Calculated properties

Within RPBE//r²SCAN+rVV10, the reaction Hf* + 4 F* + 2 HCOOH(g) → Hf vacancy + HfF2(HCOO)2(g) + 2 HF(g) at a top Hf atom (originally bonded to 6 F; already out on the surface, 6.3 Å from its lattice site) on F-covered monoclinic HfO$_{2}$($\bar{1}$11), 18.3 F atoms/nm² (in a rebuilt form of the surface, 1.31 nm² cell) (remark: r2SCAN+rVV10 missed its lab check on which materials etch; the surface has many rebuilt forms, and lower ones may exist; the surface is metastable, as it has a lower form) is found to have an overall reaction energy, normalised to the number of atoms removed of 1.69 eV.

Within r²SCAN+rVV10, the reaction Ga* + 3 F* + 2 HBr(g) → GaFBr2(g) + 2 HF(g) at the added Ga atom (originally bonded to 6 F) on GaF$_{3}$(01$\bar{1}$2) surface with one added formula unit of GaF$_{3}$ (2.01 nm² cell) (remark: this method missed its lab check on which materials etch) is found to have an overall reaction energy, normalised to the number of atoms removed of 1.91 eV.

Within HSE06-D3(BJ)//r²SCAN+rVV10, the reaction Sn* + 4 F* + Htfac(g) → Sn vacancy + SnF3(tfac)(g) + HF(g) (tfac = trifluoroacetylacetonate) at a top Sn atom (originally bonded to 5 O and 1 F) on fluorinated rutile SnO$_{2}$(110) (9.3 F/nm²) (1.29 nm² cell) (remark: r2SCAN+rVV10 missed its lab check on which materials etch; sensitive to the slab's thickness) is found to have an overall reaction energy, normalised to the number of atoms removed of 5.45 eV.

The reaction Mg* + 2 F* + PEt3(g) → Mg vacancy + MgF2(PEt3)(g) at a top Mg atom (originally bonded to 5 F) on MgF$_{2}$(110) (1.58 nm² cell) was studied in r²SCAN+rVV10 (remark: not checked against measurements), where its overall reaction energy, normalised to the number of atoms removed equals 4.97 eV.

Within ωB97M-V//r²SCAN+rVV10, the etch reaction SnF4(s) + 2 CH3COOH(g) → SnF2(CH3COO)2(g) + 2 HF(g) of periodic bulk crystal of SnF$_{4}$ (I4/mmm) (remark: only r2SCAN+rVV10 has a lab check's verdict) is found to have an overall reaction energy, normalised to the number of atoms removed of 1.28 eV.

Within r²SCAN+rVV10, the reaction Al* + 3 CH3SH(g) → Al vacancy holding 3 H + Al(SCH3)3(g) at a top Al atom (originally bonded to 3 O) on bare (0001) surface of α-Al$_{2}$O$_{3}$ (1.37 nm² cell) (remark: this method missed its lab check on which materials etch) is found to have an overall reaction energy, normalised to the number of atoms removed of 0.25 eV.

The reaction Ti* + 4 F* + 4 HNMe2(g) → Ti vacancy + Ti(NMe2)4(g) + 4 HF(g) at a top Ti atom (originally bonded to 4 O and 2 F) on fluorinated anatase TiO$_{2}$(101), with 10.3 F per nm² (1.16 nm² cell) was studied in rev-vdW-DF2//r²SCAN+rVV10 (remark: r2SCAN+rVV10 missed its lab check on which materials etch), where its overall reaction energy, normalised to the number of atoms removed equals 6.80 eV.

Within RPBE//r²SCAN+rVV10, the etch reaction 1/2 Y2O3(s) + 3 HCl(g) + PEt3(g) → YCl3(PEt3)(g) + 1.5 H2O(g) of periodic bulk crystal of Y$_{2}$O$_{3}$ (Ia-3) (remark: only r2SCAN+rVV10 has a lab check's verdict) is found to have an overall reaction energy, normalised to the number of atoms removed of -0.93 eV.

The reaction Ca* + 2 F* + 2 HCOOH(g) → Ca vacancy + Ca(HCOO)2(g) + 2 HF(g) at a top Ca atom (originally bonded to 7 F) on CaF$_{2}$(111) (1.52 nm² cell) was studied in r²SCAN+rVV10 (remark: this method missed its lab check on which materials etch), where its overall reaction energy, normalised to the number of atoms removed equals 5.71 eV.

The reaction Al* + 3 F* + Al(CH3)3(g) → Al vacancy + AlF2(CH3)(g) + AlF(CH3)2(g) at a top Al atom (originally bonded to 6 F) on six-coordinate site of α-AlF$_{3}$(01$\bar{1}$2) (1.92 nm² cell) was studied in r²SCAN+rVV10 (remark: this method missed its lab check on which materials etch), where its overall reaction energy, normalised to the number of atoms removed equals 5.36 eV.

Within r²SCAN+rVV10, the reaction Sc* + 3 F* + 2 H2O(g) → Sc vacancy + ScF(OH)2(g) + 2 HF(g) at a top Sc atom (originally bonded to 5 F) on ScF3(100) at its fivefold site (1.62 nm² cell) (remark: this method missed its lab check on which materials etch; includes a rearrangement of the surface; the vacancy's form may be peculiar to r2SCAN+rVV10) is found to have an overall reaction energy, normalised to the number of atoms removed of 6.65 eV.

The etch reaction CuCl2(s) + 2 PF3(g) → CuCl2(PF3)2(g) of periodic bulk crystal of CuCl$_{2}$ (C2/m) was studied in r²SCAN+rVV10, where its overall reaction energy, normalised to the number of atoms removed equals 0.60 eV.